* cubic BAs (space group F-43m), (110) surface, 10.2 Å film: PBE+D3(BJ) E_vac − E_VBM 5.0 eV
* (11-20) ordered GaP0.6As0.4 surface (space group No. 160), 4.0-Å-thick slab: DFT (LDA) E_vac − E_VBM 5.6 eV
* SbOBr (space group P4/nmm), sheet, 1 layer: PBE+D3(BJ) E_vac − E_VBM 6.7 eV
* (11-20) SnPbSTe surface (space group No. 160), 11.0-Å-thick slab: DFT (r2SCAN) E_vac − E_VBM 4.5 eV
* BiSb3Te6 (space group No. 8), nanosheet, layer number N = 1: PBE+D3(BJ) E_vac − E_VBM 5.0 eV
* (10-10) wurtzite aluminum nitride surface, 10.8-Å-thick slab: DFT (r2SCAN) E_vac − E_VBM 5.8 eV; vs experiment: AlN (P63mc): ionisation energy = 9.5 eV (air-exposed epitaxial film, unchanged after sputter and anneal, synchrotron ARUPS)
* HfZrSeS5 (space group No. 6), nanosheet, layer number N = 1: DFT (LDA) E_vac − E_VBM 5.8 eV
* (11-20) SrMgSeTe surface (space group No. 160), 8.7-Å-thick slab: AM05 E_vac − E_VBM 4.4 eV
* (001) tetragonal stannous fluoride surface, 8.2-Å-thick slab: DFT-PBEsol E_vac − E_VBM 5.8 eV
* wurtzite CdSe (space group P63mc), (10-10) surface, 7.4 Å film: DFT-PBEsol E_vac − E_VBM 5.7 eV; vs experiment: CdSe (wurtzite, P63mc): ionisation energy = 6.62 eV (photothreshold)
* (100) InAl2P3 surface (space group No. 44), 4.0-Å-thick slab: HSE06@PBE E_vac − E_VBM 6.3 eV
* (11-20) B4 magnesium selenide surface, 4.2-Å-thick slab: DFT (r2SCAN) E_vac − E_VBM 6.7 eV
* CdI2-type hafnium diselenide, nanosheet, 4 layers thick: DFT (LDA) E_vac − E_VBM 5.6 eV
* (0001) β-silicon nitride surface, 7.3-Å-thick slab: DFT-PBEsol E_vac − E_VBM 5.8 eV
* SnPtSe4 (space group No. 15), nanosheet, 2 layers thick: DFT-PBE E_vac − E_VBM 5.5 eV
* In4TeSeS2, nanosheet: DFT-PBE (remark: doubtful) E_vac − E_VBM 5.9 eV
* In2AlPAs2 (space group Imm2), (010) surface, 6.2 Å film: DFT-PBEsol E_vac − E_VBM 5.1 eV
* BN (boron nitride) (space group No. 187), nanosheet, 4 layers thick: DFT-PBE (remark: doubtful) E_vac − E_VBM 5.9 eV
* ordered GeS0.5Se0.5, neutral S vacancy in a sheet, 32-atom simulation cell: DFT (LDA) (remark: doubtful) E_vac − E_VBM 4.5 eV
* galena (lead sulfide) (space group No. 225), (001)-oriented surface, 9.0-Å-thick slab: DFT (r2SCAN) E_vac − E_VBM 4.6 eV; vs experiment: PbS (Fm-3m): ionisation energy = 5 eV (photoemission threshold)
* (010) ordered CdSe0.2Te0.8 surface (space group No. 160), 6.8-Å-thick slab: DFT-PBEsol E_vac − E_VBM 5.3 eV
* (100) BaMgSi surface (space group No. 129), 9.2-Å-thick slab: DFT (r2SCAN) E_vac − E_VBM 2.5 eV
* In2Si2O7 (space group C2/m), (110) surface, 10.5 Å film: DFT-PBEsol E_vac − E_VBM 7.2 eV
* (100) Mg3SSeTe surface (space group No. 44), 6.4-Å-thick slab: hybrid DFT (HSE06) E_vac − E_VBM 6.0 eV